DFT results

| Compound | Symmetry | Method | Result | measured |
|---|---|---|---|---|
| Sr2Au4InGe3 | P-4m2 | r²SCAN | unscreened plasma energy of free electrons 5.12 eV; least unscreened plasma energy over polarisations 4.63 eV; lowest plasmon 12.50 eV; plasmonic quality −ε1/ε2 at 633 nm 0.26; sunlight absorbed by an opaque piece 38 %; daylight through a 10 nm film 34 % | - |
| Y2BiS | R-3m | r2SCAN+rVV10 | mean Bader basin volume (Y) 16.4 Å³; mean Bader basin volume (Bi) 40.8 Å³; mean Bader basin volume (S) 29.2 Å³ | - |
| orthorhombic ZnGeN2 | Pna21 | r²SCAN | electrons per atom (filled shells, Zn 3d) 10; band centre from the valence band top (filled shells, Zn 3d) -5.19 eV; electrons per atom (filled shells, Ge 4s) 0.9; band centre from the valence band top (filled shells, Ge 4s) -10.43 eV; electrons per atom (filled shells, Ge 4p) 1.2; band centre from the valence band top (filled shells, Ge 4p) -4.52 eV | - |
| Rb4Zn2SnGe | Amm2 | r²SCAN | mean electron mass 0.60 m_e | - |
| KScP2O7 | P21/c | r²SCAN | energy above hull 0.0 meV/atom; cohesive energy 5.74 eV/atom; density 2.74 g/cm³ | - |
| Ca2Ga2Sn | Cmmm | r²SCAN | mean Bader charge (Ca) 1.32 e; mean Bader charge (Ga) -0.74 e; mean Bader charge (Sn) -1.16 e | - |
| TlSn(SO4)2 | R-3 | r2SCAN shifted to the HSE06 gap | refractive index at 589 nm (across c) 1.87; refractive index at 589 nm (along c) 1.88 | - |
| Sr4Ga(CN2)N3 | P21/c | r2SCAN shifted to the HSE06 gap | refractive index at long wavelengths 2.20; electronic permittivity 4.83; refractive index at 589 nm 2.32; birefringence at long wavelengths 0.181; birefringence at 589 nm 0.197; onset of direct absorption at 1 per μm 3.15 eV | - |
| Ba2EuPuO6 | P21/c | r2SCAN shifted to the HSE06 gap | refractive index at 589 nm (perpendicular to the ab plane) 2.06; refractive index at 589 nm (along b) 2.12; refractive index at 589 nm (along a) 2.15 | - |
| Sr3Pt2Ge4 | C2/m | r²SCAN | plasma frequency 3.65 eV; rms Fermi velocity 6.57 ×10⁵ m/s; resistivity times mean free path 26.0 ×10⁻¹⁶ Ω m²; lowest plasma frequency 1.08 eV; highest plasma frequency 5.10 eV; resistivity times mean free path along best axis 14.0 ×10⁻¹⁶ Ω m² | - |
| MgCuP | F-43m | r²SCAN | r2SCAN gap without the coupling 1.15 eV | - |
| AgCu2SiF8 | P-1 | r2SCAN shifted to the HSE06 gap | refractive index at long wavelengths 2.26; electronic permittivity 5.11; refractive index at 589 nm 1.52; birefringence at long wavelengths 1.505; birefringence at 589 nm 0.392; onset of direct absorption at 1 per μm 0.69 eV | - |
| Mo5Re24 | I-43m | r²SCAN | bulk modulus 360 GPa | - |
| K3Na3SnI8 | R-3m | r2SCAN+rVV10 | mean Bader charge (K) 0.82 e; mean Bader charge (Na) 0.87 e; mean Bader charge (Sn) 0.98 e; mean Bader charge (I) -0.76 e | - |
| CoRuP2 | P21/m | r²SCAN | elastic constant (C11) 424 GPa; elastic constant (C12) 114 GPa; elastic constant (C13) 126 GPa; elastic constant (C22) 312 GPa; elastic constant (C23) 156 GPa; elastic constant (C33) 360 GPa | - |
| Ca4Sn3GeN8 | R-3m | r²SCAN | nearest neighbours (Ge–N) 2.17 Å; nearest neighbours (Sn–N) 2.23 Å; nearest neighbours (Ca–N) 2.43 Å | - |
| ZrPdCuAl | P63mc | r²SCAN | quadrupole coupling size (Pd) 0.927 MHz; highest NQR line (Pd) 0.278 MHz; field gradient Vzz (Cu) -0.12 ×10²¹ V/m²; field gradient's asymmetry (Cu) 0.00; quadrupole coupling size (Cu) 0.623 MHz; highest NQR line (Cu) 0.312 MHz | - |
| Rb2F3 | Cmc21 | r²SCAN | magnetisation 0.12 T | - |
| Cr5B2As | I4/mcm | r²SCAN | field gradient Vzz (B) 0.47 ×10²¹ V/m²; field gradient's asymmetry (B) 0.53; quadrupole coupling size (B) 0.458 MHz; highest NQR line (B) 0.240 MHz; field gradient Vzz (As) 7.05 ×10²¹ V/m²; field gradient's asymmetry (As) 0.00 | - |
| C4H2OS4 | P21/c | r2SCAN+rVV10 | energy of formation -0.01 eV/atom | - |
| CaLaRu2Sn2 | P4mm | r²SCAN | bulk modulus 69 GPa | - |
| Pt5Al2Si | Pbam | r²SCAN | electrons per atom (filled shells, Pt 5d) 9.0; band centre from the Fermi level (filled shells, Pt 5d) -4.27 eV; electrons per atom (filled shells, Al 3p) 2.2; band centre from the Fermi level (filled shells, Al 3p) -5.22 eV; electrons per atom (filled shells, Si 3p) 2.7; band centre from the Fermi level (filled shells, Si 3p) -5.89 eV | - |
| HfNbAu | P4/nmm | r²SCAN | nearest neighbours (Nb–Nb) 2.83 Å; nearest neighbours (Hf–Au) 2.84 Å | - |
| TlTaOI4 | C2 | r2SCAN+rVV10 | energy of formation -1.11 eV/atom | - |
| La3PdSi3 | Imm2 | r²SCAN | volume 24.5 Å³/atom | - |
| TlCuHfSe3 | Cmcm | HSE06 | calculated band gap 1.25 eV | - |
| YbHgO2 | R-3m | r²SCAN | net moment 0.00 μB/atom | - |
| W3Al | Cmmm | r²SCAN | volume 15.6 Å³/atom | - |
| Ir4SiP | P4/mmm | r²SCAN | volume 14.5 Å³/atom | - |
| NdIrIn2 | Cmcm | r²SCAN | mean Bader basin volume (Nd) 20.8 Å³; mean Bader basin volume (Ir) 26.0 Å³; mean Bader basin volume (In) 22.2 Å³ | - |
| zinc-blende CdTe | F-43m | r2SCAN+rVV10 | elastic constant (C11) 53.1 GPa; elastic constant (C12) 37.1 GPa; elastic constant (C44) 19.4 GPa | C11 55.7 GPa (zincblende), C12 36.5 GPa (cubic, single crystal, 300 K, ultrasonic or resonance frequency), C44 19.6 GPa (zinc blende) |
| Mg8Al | I4/mmm | r²SCAN | permittivity at 633 nm (ε1) -35; permittivity at 633 nm (ε2) 12 | - |